{"compound": "LuY7C3N", "space_group": "No. 160", "system": "at 1.5 gigapascals", "method": "r²SCAN", "relative change in volume ΔV/V0 [%]": -1.985}
{"compound": "C6H8Br2N2Ni", "space_group": "No. 13", "method": "r²SCAN+rVV10", "volume [Å³/atom]": 11.8}
{"compound": "ZnPbSe2", "space_group": "No. 122", "method": "GW (G₀W₀@r²SCAN)", "calculated band-gap energy [eV]": 1.57}
{"compound": "ordered GeSe0.5Te0.5", "space_group": "No. 11", "system": "applied [100]–[010] shear of +2.25%", "method": "r²SCAN+rVV10", "total energy per atom referenced to zero strain [meV per atom]": 2.105, "τ [GPa]": 1.164}